At the r2SCAN+rVV10 level, Br6InLiNp [P-31c] shows a distance to the next valence band of its spin of 0.27 eV.
According to r²SCAN, MnRbS3Sc [Cmcm] has a distance to the next valence band of its spin of 0.00 eV.
At the r²SCAN level, GdHS [P6_3/mmc] shows a distance to the next valence band of its spin of 0.46 eV.
According to r²SCAN, Cu2F5 [P-1] has a distance to the next valence band of its spin of 0.11 eV.
At the r2SCAN+U level, FeO6SbSn [P-31c] shows a distance to the next valence band of its spin of 0.01 eV.
According to r²SCAN, Ag2K3O4 [Cmcm] has a distance to the next valence band of its spin of 0.00 eV.
According to r2SCAN+U, CoMgO4Pd [Imma] has a distance to the next valence band of its spin of 0.24 eV.
At the r2SCAN+U level, NiO6RhY2 [C2/m] shows a distance to the next valence band of its spin of 0.02 eV.
According to r2SCAN+rVV10, CrFrP2S7 [C2] has a distance to the next valence band of its spin of 0.07 eV.
At the r2SCAN+U level, O8RbTi4 [Cm] shows a distance to the next valence band of its spin of 2.84 eV.
According to r²SCAN, AgO6TiW [C2/c] has a distance to the next valence band of its spin of 0.08 eV.
According to r²SCAN, MgNp3O12Rb2 [R-3m] has a distance to the next valence band of its spin of 0.61 eV and a distance to the valence top of the other spin of 0.50 eV.
According to r2SCAN+U, rutile F2Ni [P4_2/mnm] has a distance to the next valence band of its spin of 0.07 eV.
At the r²SCAN level, Li2Rh2US6 [C2/m] shows a distance to the next valence band of its spin of 0.01 eV.
At the r2SCAN+U level, FeAsO4 [Imma] shows a distance to the next valence band of its spin of 0.00 eV.
According to r²SCAN, brannerite-type CuO6V2 [C2/m] has a distance to the next valence band of its spin of 0.32 eV.
At the r2SCAN+rVV10 level, Cl4CsGd [P-1] shows a distance to the next valence band of its spin of 0.00 eV.
According to r2SCAN+U, Ca2MnO3 [P-3m1] has a distance to the next valence band of its spin of 0.00 eV.
At the r2SCAN+U level, BiFeO6SrTi [R3] shows a distance to the next valence band of its spin of 0.01 eV.
According to r²SCAN, Am4O12Zr3 [P-1] has a distance to the next valence band of its spin of 0.01 eV.
At the r2SCAN+U level, Ca3MgMnO6 [R-3c] shows a distance to the next valence band of its spin of 0.03 eV.
At the r2SCAN+U level, F6Fr2Mo [I4/mmm] shows a distance to the next valence band of its spin of 0.00 eV and a distance to the valence top of the other spin of 2.81 eV.
According to r2SCAN+U+rVV10, CsNaCoBr4 [P21/m] has a distance to the next valence band of its spin of 0.01 eV.
According to r²SCAN, MgO9Ru2Sr3 [P2_1/c] has a distance to the next valence band of its spin of 0.00 eV.
According to r2SCAN+U, Bi2MnO6Pd [R3] has a distance to the next valence band of its spin of 0.08 eV.
According to r²SCAN, Gd4Li4Rb2S9 [C2/m] has a distance to the next valence band of its spin of 0.01 eV.
According to r2SCAN+U, Cl6GeMnNa2 [R3] has a distance to the next valence band of its spin of 0.19 eV.
According to r2SCAN+U, BiMnO6Te [P2_1/c] has a distance to the next valence band of its spin of 0.00 eV.
According to r2SCAN+U+rVV10, Br6Cl2Ga2Mn [C2/m] has a distance to the next valence band of its spin of 0.14 eV.
At the r²SCAN level, NaCrSnS4 [Pm] shows a distance to the next valence band of its spin of 0.09 eV.
At the r2SCAN+rVV10 level, CrGeIn2Se6 [C2/c] shows a distance to the next valence band of its spin of 0.05 eV.
According to r2SCAN+rVV10, Ba2MnNpS5 [Cmc2_1] has a distance to the next valence band of its spin of 0.00 eV.